Simulation summary

wurtzite AlN with Ca on 25% of the cation sites and Ti on 25% of the cation sites (stress-free, one quasi-random Al24Ca12Ti12N48 cell) was studied in DFT-HSE06 (remark: this method missed its lab check), where its calculated band gap (counting any defect levels) equals 2.60 eV.

ZrO2 in the polar orthorhombic Pca2_1 structure with La replacing 6.25% and Ti replacing 3.12% of the cations, charge-balanced by vacancies on 1.56% of the O sites (zero stress, single Zr29La2TiO63 SQS, lowest-energy unconstrained switching path found, 32 f.u. reversed) was studied in HSE06 on r²SCAN+rVV10 geometries, where its calculated band gap (at the transition state) equals 4.64 eV.

polar orthorhombic (Pca21) Hf0.5Zr0.5O2 with La on 12.5% of the cation sites, Ce on 6.25% of the cation sites and compensating vacancies on 3.12% of the O sites (stress-free, one quasi-random Hf13Zr13La4Ce2O62 cell) was studied in DFT-HSE06 (remark: not checked against measurements; the polar phase is strongly distorted), where its calculated band gap (counting any defect levels) equals 3.58 eV.

layered hexagonal (held flat) ZnO with Cd on 41.7% of the cation sites (stress-free, one quasi-random Zn28Cd20O48 cell) was studied in HSE06 on r²SCAN+rVV10 geometries (remark: this method missed its lab check), where its calculated band gap (counting any defect levels) equals 1.76 eV.

Within DFT-r2SCAN, w-Al0.75Sc0.25N with 12.5% Ge and 4.17% compensating vacancies on the cation sublattice (unstressed, disorder represented by a single Al28Sc12Ge6N48 quasirandom cell) (remark: the same calculation in HSE06 missed its lab check) is found to have a calculated band gap (counting any defect levels) of 2.91 eV.

Within DFT-PBEsol, monoclinic (P21/c) ZrO2 with La on 12.5% of the cation sites and compensating vacancies on 3.12% of the O sites, with the dopants clustered on neighbouring sites (no applied stress or strain, modeled with a Zr28La4O62 cell) (remark: not checked against measurements; a more distorted form of the stress-free monoclinic phase is lower) is found to have a calculated band gap (counting any defect levels) of 3.74 eV.

Ga- and Ta-codoped o-ZrO2 (Pca2₁), Ga at 6.25% and Ta at 6.25% of the cation sublattice (unstressed, disorder represented by a single Zr28Ga2Ta2O64 quasirandom cell) was studied in DFT-HSE06 (remark: not checked against measurements), where its calculated band gap (counting any defect levels) equals 5.39 eV.

Within r²SCAN+rVV10, layered hexagonal GaN co-doped with 6.25 cat% Zn and 2.08 cat% Mo, held flat (unstressed, disorder represented by a single Ga44Zn3MoN48 quasirandom cell) (remark: the same calculation in HSE06 missed its lab check) is found to have a calculated band gap (counting any defect levels) of 1.25 eV.